[r²SCAN] Bi2PuO4Cl [P4/mmm, tetragonal]: total magnetic moment per atom = 0.60 μ_B/atom
[r²SCAN] MgZnO2 [P3m1]: elastic stiffness C11 = 185 GPa, elastic stiffness C12 = 122 GPa, elastic stiffness C13 = 77.8 GPa, elastic stiffness C33 = 318 GPa, elastic stiffness C44 = 31.9 GPa, elastic stiffness C14 = -6.2 GPa